DFT results

Crystal & Symmetry & Method & Result \\
\hline
Ag2InAlO4 & P2/m & DFT-HSE06 & calculated minimum direct band gap 2.24 eV \\
Zr$_{5}$RuSb$_{3}$(10$\bar{1}$0) surface & P6$_{3}$/mcm & DFT-r2SCAN & work function Φ 4.30 eV \\